Compound & Space group & Case & Theory & Remark & Formation energy E_f [eV] \\
\hline
ordered In0.5Al0.5N & #156 & neutral antisite N on the Al sublattice, supercell size: 36 atoms, reference: pure elements & PBE+D3 & doubtful: it includes the strain energy of another functional's geometry & 7.26 \\
Ba2ZrTiO6 & Amm2 & neutral Zr-on-Ba antisite, 30-atom cell, from the pure elements & DFT-PBEsol & - & 2.66 \\